{"compound": "neutral complex [Ba(OH)₂(H₂O)₅] in water", "system": "distorted capped trigonal prismatic, singlet", "method": "ωB97M-V/SMD//B3LYP-D4 with no outer waters", "IAO-derived charge on the barium atom [e]": 1.87, "average net charge per OH⁻ ligand from IAO population analysis [e]": -0.78, "mean net charge per inner-sphere water molecule in the intrinsic atomic orbital basis [e]": -0.06, "partial charge on the most positive H atom from intrinsic atomic orbital analysis [e]": 0.424}
{"compound": "clean Cu(111)", "system": "reaction HfCpCl3 → HfCl3* + C5H5* (HfCpCl3 = trichloro(cyclopentadienyl)hafnium) at a full inhibitor layer of butanethiol (bound by BuSH → C4H9S* + ½ H2; 6.1 per nm²), at a gas pressure of 10 Pa, in a 1.48 nm² simulation cell", "method": "transition-state theory on r2SCAN+rVV10", "remark": "not checked against measurements; a surface atom is drawn up, over an unknown barrier; from a constrained structure, not a true saddle; its electronic state is in doubt; with estimated vibrations", "log10 of the pre-exponential factor for the reaction from the adsorbed state in s⁻¹ at 250 °C": 12.7, "base-10 logarithm of the unimolecular rate constant from the adsorbed state in s⁻¹ at 250 °C": -32.8}
{"compound": "amorphous Si₂N₂O network", "system": "reaction Si-O + HCl → Si-Cl + H-O of one molecule with one Si-O bond, one 1.63 Å bond screened for low saddle-point and product energies, nearest neighbours 3 O plus 1 N for the attacked Si and 2 Si for the leaving O, whose bond angle is 120°", "method": "PBE0-D3(BJ) on r2SCAN+rVV10 geometries", "remark": "a learned potential made the glass", "calculated Γ-point band gap of the cell before the molecule is introduced [eV]": 5.91, "calculated Γ-point band gap of the supercell in the pre-reaction complex [eV]": 5.94}
{"compound": "4H-silicon carbide", "space_group": "P6₃mc", "system": "Ti at the Si position, 4H, Si k site, neutral defect, directionally averaged", "method": "HSE06 (partly with r2SCAN force constants) + T-matrix and Boltzmann transport", "remark": "the same calculation in r2SCAN missed its lab check; from a small supercell, whose images affect the defect strongly", "number density of defects degrading the 300 K lattice thermal conductivity by 10% [cm⁻³]": 6.3e+18, "number density of defects degrading the 300 K lattice thermal conductivity by 50% [cm⁻³]": 1.3e+20}
{"compound": "1.85 at.% Te-substituted Si (Fd-3m, impurity density 9.2×10²⁰ cm⁻³)", "system": "neutral dopants in a periodic supercell, undoped r2SCAN lattice parameters", "method": "r2SCAN", "remark": "not checked against measurements", "SOC correction to E_F − E_C in a rigid-band model of the pristine host at equal electron density [eV]": 0.000}
{"compound": "non-crystalline InGaZnO₄ formed by cooling at 270 kelvin per picosecond", "system": "24 Zn atoms, undefected host, quenched structure no. 4", "method": "LAK on r2SCAN geometries", "remark": "such values missed their lab check; a learned potential made the glass", "site-averaged absolute value of C_Q for ⁶⁷Zn (all Zn sites) [MHz]": 25.2, "average magnitude of C_Q(⁶⁷Zn) for the 17 Zn atoms bonded to 4 O [MHz]": 24.8, "average magnitude of C_Q(⁶⁷Zn) for the 5 Zn atoms bonded to 5 O [MHz]": 24.0}
{"compound": "pair of neutral B and As atoms in vacuum", "system": "pair energy minus the sum of the isolated-atom energies, lowest state found", "method": "scalar-relativistic ωB97M-V", "remark": "not checked against measurements", "interaction energy at a separation of 1.4 Å [eV]": 1.218, "interaction energy at a separation of 1.5 Å [eV]": -0.694, "interaction energy at a separation of 1.6 Å [eV]": -1.851}
{"compound": "zinc-blende cadmium sulfide", "system": "H interstitial", "method": "r2SCAN", "nearest-neighbour distance d_NN of H (neighbour: S), charge +1 [Å]": 1.35}
{"compound": "bulk tetragonal (P4mm) BaTiO3", "system": "at -3% biaxial strain in its (001) plane", "method": "PBEsol on r2SCAN+rVV10 geometries", "remark": "not checked against measurements", "optical permittivity normal to (001)": 5.11}
{"compound": "CH₃CH₂CH₃ adsorbate on the Si termination of TiSi(210) (axis convention b < c < a)", "method": "RPBE//rev-vdW-DF2", "remark": "the same calculation in rev-vdW-DF2 missed its lab check", "adsorbate binding energy (negative = attractive) [eV]": 0.16, "formation energy relative to CH₄(g) and H₂(g) [eV]": 1.76}
{"compound": "an isolated pair of neutral C and La atoms", "system": "lowest electronic state found, relative to the separate atoms", "method": "scalar-relativistic CCSD(T)", "remark": "not checked against measurements", "interaction energy at a separation of 1.2 Å [eV]": 19.05, "interaction energy at a separation of 1.3 Å [eV]": 9.481, "interaction energy at a separation of 1.4 Å [eV]": 3.583, "interaction energy at a separation of 1.5 Å [eV]": -0.024, "interaction energy at a separation of 1.6 Å [eV]": -2.189}
{"compound": "dissociative ionization of gas-phase TeCl(NH₂) by electron impact to give Te(NH₂)⁺ + Cl + 2e⁻", "method": "CCSD(T)//ωB97X-D3(BJ)", "remark": "not checked against measurements; a ground state's spin is unsure", "thermochemical threshold E_th(0 K) [eV]": 10.89}
{"compound": "RuCl₂* → RuCl* + Cl* on the Al-terminated RuAl(100) surface", "method": "harmonic transition-state theory on optB88-vdW//rev-vdW-DF2", "remark": "the same calculation in rev-vdW-DF2 missed its lab check on barriers", "log10 of the forward rate coefficient in s⁻¹ at 200 °C": 9.8, "log10 of the forward rate coefficient in s⁻¹ at 300 °C": 10.3, "log10 of the forward rate coefficient in s⁻¹ at 400 °C": 10.7, "log10 of the site-normalized backward rate constant in s⁻¹ at unit coverages, 300 °C": 4.5}
{"compound": "2×1-reconstructed Si₀.₅Ge₀.₅(100) surface, one H per dimer atom, after 3.3 H per square nanometre are replaced by Cl", "system": "surface area of 1.23 nm² per cell", "method": "r2SCAN+rVV10", "remark": "one random arrangement of the alloy", "mean net atomic charge (Bader) of added Cl with 1 Si neighbours [e]": -0.78, "mean Cl-Si bond length for added Cl bonded to 1 Si [Å]": 2.075}
{"compound": "*CH₃NH → *CH₃N + *H over Ru(0001)", "method": "r2SCAN+rVV10//rev-vdW-DF2", "remark": "not checked against measurements", "reaction energy for separately adsorbed reactants and products [eV]": -0.92}
{"compound": "amorphous In-Ga-Zn-O (In:Ga:Zn = 10:1:1)", "system": "O atom (bonded to 3 In; 3.70 Å from the defect) at an O vacancy holding two H (charge +2; as one H on metal and a hydroxyl; the missing O was bonded to 2 In, 1 Ga and 1 Zn; nearest metals In at 2.1 Å, Zn at 2.2 Å, In at 2.2 Å, Ga at 2.4 Å and Ga at 3.7 Å)", "method": "r2SCAN", "remark": "such values missed their lab check; a learned potential made the glass", "NQCC C_Q for ¹⁷O [MHz]": 5.91, "quadrupolar asymmetry parameter η_Q": 0.20}
{"compound": "orthorhombic intermetallic Pt₂Al", "space_group": "Pmma", "system": "r2SCAN-relaxed structure, b < c < a", "method": "PBEsol + Boltzmann transport with a constant relaxation time", "remark": "the same calculation in r2SCAN missed its lab check on Hall coefficients for a constant mean free path; the mean Hall coefficient's sign depends on the scattering that is assumed", "ordinary Hall coefficient R_0 at 295 K in a weak field parallel to a (negative for electron-like carriers) [×10⁻¹⁰ m³/C]": -19.0, "normal Hall coefficient at 295 K (low field along b, negative for n-type conduction) [×10⁻¹⁰ m³/C]": -19.7, "ordinary part of the weak-field Hall coefficient at 295 K for H//c (R_H < 0 if electron-like) [×10⁻¹⁰ m³/C]": 2.53, "orientation-averaged normal Hall coefficient at 295 K (low field, negative for n-type conduction) [×10⁻¹⁰ m³/C]": -12.1}
{"compound": "c-silicon", "system": "Ge–N defect pair (Ge_Si–Nᵢ), charge +1, Cs symmetry, atom: the defect's N, with 3 Si as neighbours", "method": "r2SCAN", "highest single-atom vibrational wavenumber with all other atoms frozen [cm-1]": 763, "single-atom vibrational frequency along the axis of intermediate stiffness with all other atoms frozen [cm-1]": 728, "lowest vibrational wavenumber from the single-atom partial Hessian (all other atoms frozen) [cm-1]": 263}
{"compound": "gas-phase dissociative ionization e⁻ + AlMe(NH2)2 → Al(NH2)2⁺ + CH3 + 2 e⁻", "method": "B2GP-PLYP-D3(BJ)//ωB97X-D3(BJ)", "remark": "not checked against measurements", "thermochemical threshold E_th(0 K) [eV]": 10.17}
{"compound": "gas-phase reaction SiCl3(CH2CH2CH3) + SiF(OH)(OSiH3)2 → SiCl2(CH2CH2CH3)(OSiF(OSiH3)2) + HCl", "system": "second reactant: a molecular model of a silanol beside a fluoride; surface modeled: silica", "method": "ωB97X-D3(BJ)", "molar activation entropy from infinitely separated reactants along the singlet reaction path at 1 bar and 298 K [J/(mol K)]": -236.9, "ΔZPE‡ (singlet, relative to separated reactants) [kJ mol⁻¹]": 1.6}
{"compound": "surface-hydroxylated alpha-Al₂O₃(0001) with bridged OH groups at an areal density of 15.3 nm⁻²", "system": "ordered monolayer of the aminosilane C8H21NSi (O-H* + R-SiMe2(NMe2) → O-SiMe2R* + HNMe2, R = butyl)", "method": "BEEF-vdW on rev-vdW-DF2 geometries", "remark": "not checked against measurements; a small difference, which magnifies errors", "incremental reaction energy per added molecule (2.04 → 2.56 nm⁻², negative if exothermic) [eV]": -0.3, "incremental reaction energy per added molecule (2.56 → 3.41 nm⁻², negative if exothermic) [eV]": 4.3}
{"compound": "cubic GaN (100) slab model (rock salt, Fm-3m, 4 cation layers, no substrate)", "system": "clean surface", "method": "r2SCAN+rVV10", "remark": "not checked against measurements", "cation layer 1–2 spacing (surface layer = 1, avg. of both sides) [Å]": 2.053, "cation layer 2–3 spacing (surface layer = 1, avg. of both sides) [Å]": 2.130}
{"compound": "polar orthorhombic (Pca21) Hf0.5Zr0.5O2 with Gd on 3.12% of the cation sites and Ta on 3.12% of the cation sites", "system": "stress-free, one quasi-random Hf15Zr15GdTaO64 cell", "method": "r2SCAN+rVV10", "cell volume normalised by the number of cation sites [Å^3]": 33.64, "mean polar displacement of the anions from their fluorite sites [Å]": 0.287}
{"compound": "CH₃O on Ir(211)", "system": "in-plane cell area 1.09 nm²", "method": "rev-vdW-DF2", "average formation energy per adsorbate at a coverage of 0.9 nm⁻², relative to gas-phase CH₄, H₂O and H₂ [eV]": 0.26, "average formation energy per adsorbate at a coverage of 1.8 nm⁻², relative to gas-phase CH₄, H₂O and H₂ [eV]": 0.28, "average formation energy per adsorbate at a coverage of 3.7 nm⁻², relative to gas-phase CH₄, H₂O and H₂ [eV]": 0.46, "average formation energy per adsorbate at a coverage of 5.5 nm⁻², relative to gas-phase CH₄, H₂O and H₂ [eV]": 0.66, "average formation energy per adsorbate at a coverage of 7.3 nm⁻², relative to gas-phase CH₄, H₂O and H₂ [eV]": 0.80, "average formation energy per adsorbate at a coverage of 8.2 nm⁻², relative to gas-phase CH₄, H₂O and H₂ [eV]": 0.84}
{"compound": "bare W(110)", "system": "ordered monolayer of the phosphonic acid C12H11O3P (R-PO(OH)2 → RPO3H* + ½ H2, R = biphenyl-4-yl), 4.04 molecules per nm², 2 per cell", "method": "rev-vdW-DF2", "number of adsorbate–surface bonds averaged over the molecules [per molecule]": 3, "bond length ⟨r(O_mol–W_surf)⟩ [Å]": 2.27}
{"compound": "SiI₄ surface species on an MoSi₂(112) slab (tetragonal, Si-terminated)", "method": "RPBE//rev-vdW-DF2", "remark": "the same calculation in rev-vdW-DF2 missed its lab check; an adsorbate has partly split; some starts fell apart, so it may be short-lived", "adsorbate binding energy (negative = attractive) [eV]": -0.79, "formation energy relative to HI(g), SiH₄(g) and H₂(g) [eV]": -3.11}
{"compound": "amorphous In-Ga-Zn-O (In:Ga:Zn = 5:1:6)", "system": "O atom (neighbours Zn at 1.91 Å (which has 4 O), In at 2.15 Å (5 O), In at 2.35 Å (6 O), In at 2.43 Å (6 O); 2.79 Å from the defect) at an O vacancy (charge +2; the missing O was bonded to 2 In and 2 Zn; nearest metals Zn at 1.9 Å, In at 2.2 Å, In at 2.3 Å, Zn at 2.6 Å and Ga at 3.2 Å)", "method": "HSE06 on r2SCAN geometries", "remark": "such values missed their lab check; a learned potential made the glass; the sign means little, as η is near 1", "NQCC C_Q for ¹⁷O [MHz]": 3.27, "quadrupolar asymmetry parameter η_Q": 0.91}
{"compound": "hafnium substituting for indium near the interface of amorphous HfO₂ on amorphous In₃GaZn₂O₈", "system": "in the amorphous In₃GaZn₂O₈, 3.1 Å away from interface 1", "method": "HISS", "remark": "one site in one model; shallow levels aren't counted", "Fermi-level-independent charge state in the band gap of amorphous In₃GaZn₂O₈ [e]": 1}
{"compound": "one Ir atom on free-standing monolayer 1H-WSe2 with one W vacancy", "method": "rev-vdW-DF2 on r2SCAN+rVV10 geometries", "remark": "the same calculation in r2SCAN+rVV10 missed its lab check", "E_b at the lowest-energy site, relative to the free atom (positive = bound) [eV]": 9.75, "energy at the penetration transition state, referenced to the free atom [eV]": -5.35, "energy at the global minimum site vs. adatom on the pristine sheet [eV]": -6.92, "energy at the through-sheet saddle point with respect to an adatom on the defect-free sheet [eV]": -2.52}
{"compound": "surface-hydroxylated m-HfO₂(-111) (2.3 OH_t and 2.3 OH_br per nm²)", "system": "surface Hf atom (bonded to 6 O, and to Cl of the adsorbate; 1.8 Å below the adsorbate-free surface's top heavy atom; one of 2 alike) beside intact adsorbed Si(nPr)Cl3, at a coverage of 0.76/nm²", "method": "r2SCAN on r2SCAN+rVV10 geometries", "remark": "at best metastable, as a reacted form is lower", "ground-state Bader charge of Hf [e]": 2.64, "atoms-in-molecules (AIM) charge on Hf with the core vacancy present and its charge counted [e]": 2.77, "spread of the Hf 4f7/2 initial-state shifts across like atoms (highest minus lowest) [eV]": 0.24}
{"compound": "bare Mo(110) against amorphous Si₃N₄ having 4.3 NH₂ and 4.3 NH sites per nm²", "system": "initial uptake of MoCl5 after the inhibitor pyrrole (100 Pa; a layer with a one-molecule gap in each cell wherever it stays), P_prec = 10 Pa", "method": "transition-state theory on rev-vdW-DF2//r2SCAN+rVV10 (no better than guessing on published processes)", "remark": "this method missed its lab check on sticking probabilities; first steps on ideal surfaces, not a film's selectivity; one patch of a glass that a learned potential made; the slab has a lower form; this approach missed its lab check on selectivity; uptake on Mo(110) is rough; uptake on Si3N4 is rough", "decadic logarithm of the uptake rate ratio r(Mo(110))/r(Si₃N₄) at 250 °C": 0.0, "decadic logarithm of the uptake rate ratio r(Mo(110))/r(Si₃N₄) at 400 °C": 0.5}
{"compound": "Hf atom adsorbed on Hf–Si-terminated C49-HfSi₂(001)", "system": "bulk-truncated surface", "method": "r2SCAN + transition-state theory with r2SCAN vibrations", "remark": "this method missed its lab check on pure metals' adatoms; its lowest form is Hf on Si's site plus Si adatom; a lower path may exist; uses lower magnetic states in which it wasn't relaxed; this ideal face wouldn't be stable in equilibrium", "decimal logarithm of the defect diffusivity in cm²/s for surface migration along [100] at 300 °C": -13.6, "log₁₀ δD (surface mass transport, cm³/s, 100 °C, along [100], stoichiometric)": -55.7, "log₁₀ δD (surface mass transport, cm³/s, 300 °C, along [100], stoichiometric)": -39.5, "log₁₀ δD (surface mass transport, cm³/s, 400 °C, along [100], stoichiometric)": -35.0}